| crystal | case | functional | remark | infrared band strength per cell for out-of-plane polarisation [km/mol] |
|---|---|---|---|---|
| (101)-oriented alpha-cristobalite SiO<sub>2</sub> with 4.9 Q3 Si-OH surface sites per nm² | band of the bend of OH bonded to Si and Zr (mixed with the Si-O stretch of OH bonded to Si; one mode per cell) at the reacting site before the step Zr-O-H* + Hf(NMe2)4 → Zr-O-Hf(NMe2)3* + HNMe2 (earlier: ZrCl4 binds at O-H and loses Cl as HCl, then H2O replaces the grafted group's Cl with OH, releasing HCl (three times)), 1.6 nm² per periodic cell | r2SCAN+rVV10 | not checked against measurements | 8.2 |